Relaxed structures from a DFT study of Hg on Zn's site at the threading screw (c-type) dislocation in ZnO (P63mc)

They can include metastable forms and reference structures, such as a clean host or a free molecule. Learned potentials proposed many of the starting structures, and made any amorphous part.

The defect in the dipole's cell (HgO336Zn335, charge +2, net moment 2 μB), relaxed in r2SCAN:
672
Lattice="17.7143 -19.567 2.6031 20.9673 19.567 -2.603 0 0 10.4225" pbc="T T T"
O 27.648 12.134 -1.489
O 18.043 12.106 -1.37
O 21.23 12.134 -1.251
O 24.442 12.144 -1.293
O 16.438 14.875 -1.322
O 19.605 14.964 -1.116
O 22.829 14.961 -1.08
Zn 14.754 10.228 -1.049
Zn 16.391 7.472 -0.851
Zn 27.695 10.252 -0.919
Zn 26.068 7.459 -0.8
Zn 18.003 10.23 -0.778
Zn 16.374 12.973 -0.813
O 21.19 17.766 -0.788
Zn 19.606 7.434 -0.673
Zn 22.84 7.451 -0.658
Zn 21.223 10.249 -0.673
Zn 24.456 10.259 -0.722
Zn 26.086 13.049 -0.699
Zn 17.984 4.646 -0.587
Zn 24.459 4.654 -0.575
Zn 19.605 13.051 -0.618
Zn 22.841 13.051 -0.581
Zn 21.221 4.652 -0.5
Zn 17.957 15.826 -0.469
Zn 21.213 15.836 -0.364
O 35.601 1.86 -0.194
O 5.123 4.654 -0.096
Zn 1.866 0.902 0.128
Zn 5.107 0.892 0.116
O 8.3 4.773 0.099
Zn 14.599 -0.895 0.19
Zn 27.587 -0.878 0.223
Zn 8.306 0.846 0.21
Zn 37.295 0.893 0.195
O 9.767 2.128 0.191
O 32.271 1.814 0.313
O 34.053 4.652 0.274
Zn 34.032 0.827 0.41
O 9.99 7.462 0.426
Zn 16.352 -3.667 0.517
Zn 26.05 -3.69 0.516
Zn 6.72 3.668 0.516
O 11.457 -4.641 0.628
O 11.638 4.645 0.617
O 11.599 10.27 0.575
O 30.951 -4.671 0.737
Zn 30.808 -1.48 0.73
O 30.829 4.674 0.702
Zn 11.53 1.544 0.772
O 13.209 7.465 0.795
Zn 13.133 -3.591 0.865
Zn 9.82 3.927 0.945
Zn 8.278 6.582 0.866
O 29.241 7.463 0.904
O 14.806 10.277 0.931
Zn 27.606 -6.574 0.951
Zn 29.142 -3.933 1.019
Zn 32.512 3.694 1.02
O 8.28 -4.607 1.103
O 29.226 1.888 1.089
O 13.43 1.994 1.094
O 14.825 4.691 1.141
O 27.582 4.678 1.13
O 16.419 7.466 1.127
O 27.629 10.256 1.06
O 9.953 -1.717 1.223
Zn 11.534 6.529 1.228
O 26.005 7.469 1.175
O 18.015 10.279 1.197
O 16.4 13.105 1.158
Zn 11.569 -6.498 1.25
O 32.648 -1.998 1.263
O 19.603 7.438 1.304
O 22.808 7.456 1.32
O 21.21 10.278 1.305
O 24.416 10.289 1.256
O 26.035 13.1 1.282
Zn 9.951 -9.316 1.384
Zn 30.859 -6.551 1.351
O 5.093 -4.606 1.416
O 17.984 4.605 1.392
O 24.41 4.636 1.403
Zn 30.919 6.535 1.355
Zn 13.136 9.338 1.396
O 19.61 13.109 1.358
O 22.817 13.1 1.396
Zn 9.973 -3.697 1.526
O 21.201 4.617 1.48
Zn 29.301 9.331 1.535
O 17.982 15.922 1.504
Zn 8.348 -6.509 1.619
O 6.702 -1.807 1.596
Zn 30.919 1.134 1.649
O 26.038 1.832 1.56
Zn 29.281 3.812 1.562
Zn 14.732 12.136 1.575
O 21.201 15.902 1.612
O 16.346 1.764 1.66
O 19.587 1.8 1.729
O 22.834 1.806 1.727
Zn 13.142 3.832 1.667
Zn 14.751 6.583 1.66
Zn 27.67 6.564 1.693
Zn 16.364 9.345 1.714
Zn 32.448 -3.863 1.788
O 3.478 -1.804 1.763
O 35.627 -1.78 1.817
Zn 26.05 9.335 1.793
Zn 27.661 12.091 1.751
Zn 17.969 6.514 1.899
Zn 24.439 6.536 1.927
Zn 19.594 9.319 1.894
Zn 22.825 9.333 1.921
Zn 17.976 12.134 1.859
Zn 24.444 12.136 1.939
Zn 16.308 14.945 1.869
Zn 6.752 -3.74 2.017
O 21.199 -0.986 2.048
Zn 16.331 3.719 1.994
Zn 26.06 3.754 2.003
Zn 21.208 6.522 1.994
Zn 21.206 12.129 1.98
O 17.924 -0.998 2.073
O 24.455 -0.982 2.062
O 1.864 0.979 2.111
O 5.129 0.984 2.104
Zn 27.722 1.004 2.117
Zn 19.567 14.927 2.122
Zn 3.498 -3.732 2.191
O 14.56 -1.049 2.221
O 27.681 -0.962 2.228
O 8.356 1.011 2.211
O 37.282 0.979 2.177
Zn 19.579 3.727 2.162
Zn 22.825 3.732 2.161
Zn 22.82 14.919 2.151
Zn 8.247 -0.926 2.298
Zn 11.047 -0.643 2.279
Zn 14.633 0.956 2.292
O 19.584 -3.759 2.351
O 22.846 -3.756 2.365
O 30.732 -0.657 2.415
Zn 17.962 0.941 2.443
Zn 24.476 0.958 2.423
O 33.986 0.971 2.403
Zn 21.163 17.699 2.424
O 19.581 -14.919 2.461
O 21.213 -6.532 2.544
O 16.328 -3.756 2.496
O 26.107 -3.76 2.502
Zn 1.863 -0.953 2.521
Zn 5.108 -0.957 2.46
Zn 33.878 -1.043 2.509
Zn 21.213 0.944 2.457
O 6.752 3.755 2.506
O 16.316 -14.926 2.574
O 17.964 -12.137 2.646
O 21.21 -12.122 2.609
O 19.592 -9.329 2.639
O 17.972 -6.533 2.604
O 24.468 -6.533 2.643
Zn 37.274 -0.962 2.552
O 24.429 -12.073 2.728
O 22.827 -9.309 2.67
O 11.536 1.117 2.709
O 14.726 -12.118 2.838
O 16.358 -9.341 2.761
O 14.733 -6.571 2.819
Zn 16.298 -1.812 2.847
Zn 19.571 -1.835 2.779
Zn 22.824 -1.829 2.788
Zn 3.495 1.826 2.829
O 8.35 6.567 2.841
O 26.084 -9.313 2.864
O 27.704 -6.505 2.93
O 13.082 -3.793 2.854
Zn 26.045 -1.819 2.881
Zn 6.712 1.828 2.93
O 9.947 3.845 2.894
Zn 17.975 -15.887 3.049
Zn 21.206 -15.887 3.013
O 13.113 -9.316 3.026
Zn 21.212 -4.626 3.044
O 29.324 -3.721 2.964
Zn 35.694 1.785 3.009
O 32.484 3.797 3.002
O 9.995 9.322 3.022
O 11.49 -12.108 3.144
Zn 17.984 -4.626 3.111
Zn 24.447 -4.622 3.127
Zn 29.321 -1.769 3.138
Zn 5.101 4.637 3.125
Zn 19.599 -13.086 3.198
Zn 22.814 -13.079 3.24
Zn 19.605 -7.446 3.221
Zn 22.819 -7.427 3.247
O 11.497 -6.505 3.231
Zn 9.813 1.92 3.243
O 11.597 6.494 3.209
Zn 14.755 -15.909 3.251
Zn 16.376 -13.089 3.313
Zn 18 -10.278 3.308
Zn 21.21 -10.262 3.266
O 30.929 -6.468 3.334
Zn 14.782 -4.674 3.317
O 30.867 6.535 3.335
Zn 24.412 -10.221 3.387
O 9.889 -9.306 3.363
Zn 16.402 -7.463 3.35
Zn 26.033 -7.431 3.438
Zn 27.624 -4.604 3.45
Zn 13.197 -1.934 3.415
Zn 8.25 4.687 3.406
O 13.205 9.289 3.374
Zn 14.779 -10.257 3.498
O 9.772 -3.833 3.497
Zn 32.656 1.917 3.524
O 29.177 3.912 3.539
Zn 34.179 4.679 3.469
O 29.25 9.328 3.514
O 14.836 12.09 3.55
Zn 13.162 -13.058 3.571
Zn 27.643 -10.234 3.649
O 8.253 -6.542 3.6
O 30.782 1.389 3.613
O 13.135 3.584 3.633
O 14.783 6.452 3.634
Zn 9.924 7.455 3.645
Zn 13.175 -7.448 3.652
O 27.608 6.581 3.67
O 16.414 9.275 3.689
O 27.633 12.122 3.73
Zn 11.561 -10.25 3.803
Zn 29.25 -7.422 3.764
Zn 11.55 -4.625 3.827
O 32.497 -3.567 3.754
O 26.019 9.343 3.771
Zn 11.542 10.263 3.808
O 18.038 12.102 3.833
O 16.463 14.928 3.844
Zn 11.472 4.644 3.87
Zn 30.953 4.665 3.929
O 17.998 6.455 3.877
O 24.411 6.507 3.906
O 19.623 9.285 3.87
O 22.824 9.317 3.9
O 24.438 12.156 3.917
Zn 9.952 -7.45 4.016
Zn 30.822 -4.611 3.964
O 6.678 -3.644 4.007
O 11.35 -1.365 3.992
O 16.365 3.638 3.971
O 25.999 3.718 3.987
O 21.212 6.478 3.972
Zn 13.121 7.438 4.042
O 21.23 12.131 3.959
O 27.559 1.07 4.072
O 19.586 3.667 4.139
O 22.803 3.674 4.14
Zn 29.307 7.462 4.124
O 19.624 14.948 4.104
O 22.842 14.963 4.131
O 3.457 -3.667 4.17
Zn 14.755 10.225 4.164
O 8.178 -0.796 4.278
O 14.609 0.833 4.291
Zn 29.127 2.139 4.267
Zn 14.688 4.607 4.337
Zn 27.685 10.241 4.301
Zn 8.269 -4.761 4.381
Zn 9.555 -2.143 4.367
O 5.047 -0.877 4.44
O 17.935 0.882 4.42
O 21.19 0.886 4.437
O 24.423 0.883 4.409
Zn 12.781 1.73 4.353
Zn 27.612 4.77 4.383
Zn 16.35 7.422 4.355
Zn 26.032 7.495 4.419
Zn 17.982 10.225 4.42
Zn 16.379 13.023 4.354
O 21.225 17.765 4.407
O 1.822 -0.889 4.5
O 33.842 -0.896 4.5
O 37.232 -0.889 4.529
Zn 19.581 7.431 4.532
Zn 21.208 10.248 4.537
Zn 24.439 10.275 4.491
Zn 26.082 13.061 4.514
Zn 5.095 -4.647 4.641
Zn 17.938 4.63 4.626
Zn 24.41 4.686 4.639
Zn 22.812 7.463 4.555
Zn 19.6 13.037 4.591
Zn 22.836 13.055 4.63
Zn 21.19 4.652 4.709
Zn 17.984 15.819 4.737
O 16.349 -1.879 4.835
O 19.598 -1.88 4.761
O 22.86 -1.878 4.771
Zn 32.084 -1.873 4.79
Zn 16.247 1.849 4.792
O 3.504 1.871 4.811
Zn 21.227 15.837 4.838
Zn 6.663 -1.871 4.917
O 26.099 -1.919 4.858
Zn 35.555 -1.862 4.936
O 6.809 1.859 4.914
Zn 19.559 1.867 4.948
Zn 22.809 1.873 4.947
Zn 26.008 1.943 4.853
O 17.965 -15.821 5.029
O 21.217 -15.818 4.994
O 21.237 -4.651 5.025
Zn 3.45 -1.875 4.999
O 35.617 1.84 5.002
O 17.975 -4.651 5.091
O 24.515 -4.657 5.111
O 30.056 -1.942 5.116
O 5.147 4.64 5.108
O 14.721 -15.842 5.23
O 19.601 -13.041 5.177
O 22.842 -13.026 5.221
O 21.226 -10.237 5.246
O 19.607 -7.445 5.201
O 22.859 -7.433 5.226
O 10.138 1.877 5.17
O 16.352 -13.046 5.293
O 17.991 -10.261 5.286
O 16.389 -7.485 5.328
O 14.795 -4.769 5.298
Zn 17.986 -0.896 5.294
Zn 21.226 -0.904 5.278
Zn 24.486 -0.894 5.294
Hg 28.049 -0.75 5.255
Zn 1.873 0.9 5.34
Zn 5.137 0.894 5.332
O 24.469 -10.213 5.364
O 26.126 -7.423 5.416
O 27.834 -4.589 5.426
O 13.327 -2.128 5.392
Zn 14.787 -0.85 5.407
Zn 8.48 0.887 5.417
Zn 37.302 0.881 5.415
O 8.403 4.647 5.374
Zn 17.964 -17.744 5.468
O 13.127 -13.006 5.548
O 14.74 -10.232 5.477
O 32.55 2.046 5.507
O 34.116 4.731 5.452
O 13.108 -7.448 5.635
Zn 19.616 -3.682 5.583
Zn 22.86 -3.685 5.584
Zn 34.07 0.792 5.598
O 10 7.44 5.624
Zn 19.599 -14.941 5.693
O 29.352 -7.451 5.742
Zn 16.379 -3.668 5.707
Zn 6.737 3.661 5.746
Zn 16.382 -14.947 5.808
Zn 21.209 -12.116 5.841
O 11.505 -10.242 5.784
Zn 18.007 -6.482 5.831
Zn 21.224 -6.479 5.777
O 11.453 -4.635 5.825
Zn 26.099 -3.673 5.756
O 11.627 4.639 5.842
O 11.598 10.235 5.787
Zn 18.001 -12.137 5.88
Zn 19.609 -9.301 5.871
Zn 22.818 -9.284 5.907
Zn 24.454 -6.479 5.879
O 31.063 -4.682 5.947
O 30.825 4.627 5.934
Zn 24.404 -12.084 5.973
Zn 16.413 -9.331 5.997
O 9.882 -7.448 5.999
Zn 11.558 -1.545 5.971
O 13.198 7.432 6.018
Zn 14.8 -12.106 6.064
Zn 26.051 -9.282 6.091
Zn 14.823 -6.576 6.07
Zn 27.694 -6.453 6.129
Zn 13.275 -3.926 6.145
Zn 29.417 -3.588 6.132
Zn 9.951 3.587 6.084
Zn 8.328 6.493 6.06
O 29.238 7.47 6.108
O 14.812 10.228 6.141
Zn 30.884 1.607 6.221
Zn 13.177 -9.316 6.257
O 9.659 -1.987 6.313
O 29.029 1.937 6.271
Zn 32.62 3.87 6.309
O 14.805 4.605 6.31
O 16.407 7.423 6.331
O 27.648 10.292 6.281
O 16.465 12.977 6.333
Zn 11.579 -12.108 6.385
Zn 11.56 -6.52 6.434
O 8.261 -4.681 6.357
O 13.135 1.718 6.424
O 27.575 4.701 6.364
O 26.009 7.485 6.397
O 18.033 10.218 6.398
Zn 11.518 6.495 6.464
Zn 30.908 6.529 6.543
O 19.614 7.419 6.511
O 22.82 7.447 6.534
O 21.225 10.267 6.517
O 24.427 10.295 6.47
O 26.056 13.114 6.493
Zn 9.958 -9.321 6.593
Zn 30.876 -6.524 6.588
O 5.097 -4.594 6.621
O 17.988 4.604 6.609
O 24.424 4.618 6.619
Zn 13.137 9.307 6.605
O 19.632 13.085 6.572
O 22.837 13.098 6.608
Zn 13.112 3.697 6.732
O 21.212 4.61 6.689
Zn 29.309 9.339 6.745
O 18.031 15.91 6.728
O 32.583 -1.762 6.773
O 16.381 1.804 6.788
O 26.09 1.762 6.835
Zn 14.739 6.504 6.834
Zn 14.764 12.088 6.769
O 21.242 15.9 6.818
Zn 8.339 -6.575 6.868
Zn 9.947 -3.828 6.879
Zn 32.498 -3.768 6.948
O 6.739 -1.761 6.89
O 35.739 -1.809 6.928
O 19.6 1.801 6.931
O 22.842 1.799 6.931
Zn 29.237 3.836 6.859
Zn 27.67 6.591 6.923
Zn 16.37 9.301 6.916
O 3.497 -1.796 6.98
Zn 26.069 9.358 7.008
Zn 17.973 6.511 7.109
Zn 24.451 6.525 7.141
Zn 19.619 9.292 7.107
Zn 22.844 9.326 7.133
Zn 18.033 12.052 7.075
Zn 16.487 14.741 7.132
Zn 6.755 -3.717 7.219
Zn 16.334 3.735 7.215
Zn 26.069 3.721 7.21
Zn 21.22 6.513 7.206
Zn 21.236 12.116 7.193
Zn 24.471 12.144 7.15
O 17.965 -0.99 7.283
O 21.236 -0.987 7.261
O 24.526 -1.009 7.283
O 1.873 0.985 7.323
O 5.154 0.998 7.316
Zn 19.629 14.902 7.327
Zn 3.506 -3.725 7.407
O 14.738 -1.012 7.408
O 8.518 1.047 7.449
O 37.276 0.983 7.401
Zn 19.587 3.726 7.367
Zn 22.831 3.724 7.376
Zn 22.861 14.918 7.362
O 17.936 -17.7 7.452
O 27.935 -1.134 7.518
Zn 8.454 -0.958 7.517
Zn 12.027 0.655 7.475
Zn 14.834 0.926 7.494
Zn 27.722 0.884 7.495
O 19.604 -3.756 7.564
O 22.862 -3.766 7.566
Zn 24.461 0.933 7.633
Zn 17.978 0.951 7.639
O 33.999 1.007 7.608
O 19.592 -14.924 7.673
O 16.347 -3.757 7.698
O 26.12 -3.787 7.733
Zn 1.884 -0.947 7.733
Zn 5.127 -0.942 7.685
Zn 34.234 -0.937 7.715
Zn 31.425 -0.598 7.653
Zn 21.219 0.944 7.67
O 6.762 3.753 7.725
Zn 21.257 17.687 7.654
O 16.329 -14.927 7.789
O 21.222 -12.133 7.821
O 17.981 -6.536 7.812
O 21.222 -6.539 7.756
Zn 37.34 -0.96 7.76
O 17.973 -12.138 7.859
O 24.464 -12.127 7.948
O 19.599 -9.334 7.851
O 22.838 -9.331 7.883
O 24.469 -6.547 7.856
O 11.559 -1.111 7.902
O 14.752 -12.089 8.043
O 16.37 -9.332 7.974
O 14.752 -6.562 8.046
Zn 19.607 -1.832 7.995
Zn 22.864 -1.84 7.987
Zn 3.512 1.833 8.034
O 8.36 6.566 8.036
O 26.082 -9.344 8.067
O 27.708 -6.582 8.103
O 29.388 -3.853 8.114
O 13.147 -3.845 8.096
Zn 16.384 -1.829 8.119
Zn 26.133 -1.844 8.068
O 30.836 1.124 8.146
Zn 6.785 1.809 8.081
O 10.006 3.789 8.074
Zn 21.22 -15.889 8.223
O 13.114 -9.311 8.237
Zn 35.696 1.819 8.241
O 9.98 9.309 8.234
Zn 17.984 -15.891 8.261
Zn 18.005 -4.631 8.312
Zn 21.229 -4.631 8.255
Zn 24.45 -4.637 8.345
O 32.483 3.769 8.276
Zn 5.11 4.624 8.346
Zn 14.759 -15.917 8.439
Zn 19.607 -13.09 8.411
O 11.493 -12.105 8.368
Zn 19.613 -7.45 8.432
O 11.497 -6.489 8.417
Zn 13.278 -1.919 8.435
O 11.593 6.503 8.445
Zn 16.382 -13.089 8.523
Zn 22.824 -13.093 8.454
Zn 18.007 -10.28 8.523
Zn 21.214 -10.272 8.478
Zn 22.824 -7.445 8.458
Zn 8.308 4.671 8.541
O 30.848 6.507 8.523
Zn 24.423 -10.264 8.591
O 9.892 -9.285 8.575
Zn 16.42 -7.462 8.578
Zn 26.033 -7.461 8.635
O 30.936 -6.545 8.567
Zn 14.848 -4.68 8.606
Zn 27.663 -4.684 8.58
Zn 9.881 1.93 8.634
O 13.204 9.3 8.585
Zn 14.789 -10.236 8.716
Zn 29.254 -2.011 8.688
Zn 32.563 1.877 8.735
O 13.307 3.826 8.703
Zn 34.189 4.668 8.724
O 29.251 9.313 8.724
Zn 13.197 -13.004 8.795
O 8.307 -6.449 8.843
O 9.955 -3.58 8.846
O 29.239 3.661 8.823
O 14.833 6.538 8.814
O 14.829 12.096 8.752
Zn 27.639 -10.263 8.855
Zn 13.174 -7.44 8.853
O 32.675 -3.916 8.897
O 27.642 6.499 8.897
Zn 9.916 7.445 8.866
O 16.429 9.311 8.896
Zn 11.559 -10.239 9.019
Zn 29.243 -7.46 8.983
Zn 11.534 4.624 9.042
O 26.038 9.319 8.984
Zn 11.53 10.238 9.018
Zn 11.62 -4.64 9.078
Zn 30.927 4.655 9.15
O 18.017 6.469 9.091
O 24.434 6.482 9.117
O 19.635 9.287 9.085
O 22.835 9.309 9.111
Zn 9.971 -7.433 9.248
Zn 30.877 -4.676 9.168
O 6.721 -3.638 9.197
O 11.726 1.346 9.203
O 16.401 3.64 9.205
O 26.036 3.659 9.184
O 21.229 6.477 9.184
Zn 13.136 7.446 9.235
O 31.104 -1.479 9.269
O 19.617 3.667 9.347
Zn 29.311 7.452 9.349
O 3.496 -3.666 9.386
O 22.829 3.669 9.352
O 8.48 -0.836 9.517
O 14.894 0.791 9.474
O 27.686 0.801 9.484
Zn 29.398 1.817 9.52
Zn 6.741 -7.422 9.56
Zn 8.402 -4.605 9.552
Zn 10.31 -1.733 9.58
O 18.021 0.871 9.619
O 21.228 0.882 9.648
O 24.447 0.872 9.609
Zn 13.517 2.136 9.573
Zn 27.684 4.658 9.581
Zn 14.811 4.754 9.588
Zn 32.899 -2.225 9.741
O 1.893 -0.89 9.713
O 5.15 -0.885 9.662
O 37.353 -0.884 9.74
O 34.229 -0.829 9.686
Zn 5.15 -4.631 9.855
Zn 6.843 -1.851 10.023
O 19.56 -1.882 9.976
O 22.816 -1.893 9.968
O 3.488 1.876 10.016
Zn 26.094 1.873 10.007
O 16.266 -1.866 10.103
O 26.045 -1.906 10.054
O 6.74 1.877 10.07
Zn 16.411 1.866 10.11
O 17.964 -15.817 10.241
O 21.22 -15.813 10.202
O 21.204 -4.656 10.236
Zn 3.533 -1.87 10.204
Zn 19.616 1.873 10.17
Zn 22.847 1.872 10.168
O 24.457 -4.668 10.324
O 17.937 -4.647 10.296
Zn 35.777 -1.905 10.273
O 14.714 -15.825 10.425
O 19.591 -13.036 10.389
O 22.833 -13.04 10.432
O 19.581 -7.443 10.413
O 22.829 -7.443 10.436
O 12.94 -1.885 10.361
O 16.344 -13.039 10.503
O 17.969 -10.246 10.501
O 21.209 -10.242 10.457
Zn 17.94 -0.899 10.512
Zn 21.195 -0.909 10.487
Zn 24.419 -0.897 10.501
O 24.441 -10.241 10.568
O 26.057 -7.491 10.615
O 16.341 -7.444 10.553
O 27.648 -4.783 10.562
O 14.682 -4.651 10.575
O 29.051 -2.152 10.643
Zn 17.97 -17.738 10.678
O 14.728 -10.232 10.693
O 13.119 -13.024 10.772
O 13.089 -7.445 10.833
Zn 19.586 -3.685 10.793
Zn 22.821 -3.687 10.806
Zn 19.601 -14.938 10.903
Zn 16.38 -14.94 11.013
O 11.496 -10.248 10.996
O 29.315 -7.471 10.968
Zn 17.985 -6.476 11.049
Zn 21.203 -6.483 10.988
Zn 17.992 -12.126 11.09
Zn 21.205 -12.121 11.052
Zn 19.597 -9.299 11.083
Zn 22.806 -9.294 11.114
Zn 24.425 -6.491 11.085
Zn 24.404 -12.112 11.172
Zn 16.39 -9.303 11.208
O 9.89 -7.44 11.224
Zn 14.792 -12.105 11.284
Zn 26.019 -9.333 11.306
Zn 14.763 -6.495 11.266
Zn 13.165 -9.306 11.469
Zn 11.558 -12.119 11.587
O 17.935 -17.693 12.66
